Calculated properties

crystal  symmetry  system  method  result
TaPb2LaO6  C2/m  +1.2% biaxial strain parallel to (001)  DFT-r2SCAN  m_h* (harmonic average over directions) 0.861 m₀; energy relative to the unstrained structure 1.908 meV atom⁻¹; average in-plane stress (σ_xx + σ_yy)/2 (tensile > 0) 1.659 GPa
HfSiO4  I-4m2  (001)-plane biaxial strain: +1.5%, cell clamped out of plane  RPBE  energy relative to the unstrained structure 6.095 meV atom⁻¹; average in-plane stress (σ_xx + σ_yy)/2 (tensile > 0) 5.341 GPa
ZnSnO2  C2/m  -  rev-vdW-DF2  cell length a 6.074 Å; b-axis lattice constant 3.501 Å; lattice parameter c 11.79 Å; D_calc 5.808 g cm⁻³; nearest-neighbor distance averaged over all atoms 2.107 Å; β (conventional cell) 99.66 deg
CoFeCr2O6  R3  +0.5% biaxial strain parallel to (11-20)  DFT-PBEsol  magnetization M 1.06 μB/atom